Computed values

SevenNet-l3i5 (machine-learned potential) gives MgCdHg₃ZnTe₆ (P1) a polycrystalline shear wave velocity of 1.413 km s⁻¹ and a Debye temperature derived from elastic moduli of 144.1 K.
DFT (PBE) predicts that a neutral oxygen monovacancy (VO) (site 3 of 4) in Bi₂Al₄O₉ (Pbam) (30-site supercell) has a mean outward NN displacement Δr around the defect of -0.037 Å and a maximum host-atom displacement of 0.421 Å.
DFT (PBE) gives the (010) surface of Ta2O5 (Cmmm) (6.6 Å film) an electron affinity χ of 3.70 eV. Experiment gives Ta2O5 (phase not stated) an electron affinity of 3.2 eV.
DFT (PBEsol) predicts that a neutral magnesium monovacancy (VMg) (site 1 of 3) in Mg₃Zn₄S₆Se (P1) (28-site supercell) has a mean outward NN displacement Δr around the defect of -0.031 Å and a maximum host-atom displacement of 0.181 Å.